First-principles data

At the r²SCAN+rVV10 level, C6H18N4O6 (P2_1/c, #14) shows a C 2p orbital occupancy per atom of 3.0, a VBM-referenced center of mass of the occupied C 2p partial DOS of -4.05 eV, a H 1s orbital occupancy per atom of 0.6, a VBM-referenced center of mass of the occupied H 1s partial DOS of -4.98 eV, an O 2p orbital occupancy per atom of 4.5 and a VBM-referenced center of mass of the occupied O 2p partial DOS of -2.81 eV.
At the r²SCAN level, ZrCoGa (P-62m, #189) shows a Zr 4d orbital occupancy per atom of 3.1, an occupied Zr 4d band centre relative to E_F of -2.23 eV, a Co 3d orbital occupancy per atom of 7.9, an occupied Co 3d band centre relative to E_F of -1.87 eV, a Ga 4s orbital occupancy per atom of 1.1 and an occupied Ga 4s band centre relative to E_F of -6.85 eV.